Task: estimate the r2SCAN+rVV10 result for IrRhAl₂ (110) (P4/mmm) (d_slab = 8.4 Å) (remark: doubtful: it includes the strain energy of another functional's geometry).
Answer: surface energy 2.37 J/m2

Task: estimate the PET-OMat-S (machine-learned potential) result for W substituting for Mo in beta-MoGe2 (I4/mmm) (1 in 9).
Answer: substitution energy 0.60 eV

Q: What does LDA give for W₃Ge₂Si₄ (010) (C2/m) (d_slab = 4.6 Å)?
A: The theoretical band gap is 0.00 eV.

Task: estimate the PBE result for MoPt2-type VNi₂ (001) (d_slab = 11.4 Å).
Answer: surface energy 2.67 J/m2

Task: estimate the r2SCAN result for a Cl dopant on a S site (ClS) in Li₃NbS₄ (P4̄3m) (1/16 substitution).
Answer: net spin moment of the cell 0.999 μB and largest spin moment on one atom 0.651 μB

Task: estimate the r2SCAN+D3(BJ) result for a two-dimensional crystal of BiSbTe₃ (C2/m) (2-layer stack).
Answer: ionization potential 5.05 eV

Task: estimate the PBE result for an Al dopant on a Si site (AlSi) in willemite-II Si₃N₄ (1/12 substitution).
Answer: net spin moment of the cell 1 μB and largest spin moment on one atom 0.057 μB

Task: estimate the PBEsol result for the (11-20) surface of CoAg (P-6m2) (9.3 Å film).
Answer: mean distance to the nearest neighbour 2.448 Å, distance between the film's outermost nuclei 8.479 Å and shortest distance between two atoms 2.214 Å

Q: What does PET-OMAD-S (machine-learned potential) give for α-ThSi2-type LaSi₂ (100) (I4₁/amd) (d_slab = 6.4 Å)?
A: The surface energy is 0.80 J/m2.

Q: What does PBEsol give for GeSiN₂O (001) (P2₁) (d_slab = 4.8 Å)?
A: The mean distance to the nearest neighbour is 1.705 Å, the distance between the film's outermost nuclei is 2.947 Å and the shortest distance between two atoms is 1.682 Å.

Q: What does HSEsol give for the (110) surface of TaP (I41md) (8.3 Å film) (remark: doubtful: the step to a band edge, which was taken from another method's bands, may not hold here)?
A: The electron affinity is 3.95 eV.

Q: What does PBE+D3(BJ) give for a two-dimensional crystal of MoReS₄ (Cm) (layer count 1)?
A: The formation energy is -0.62 eV/atom.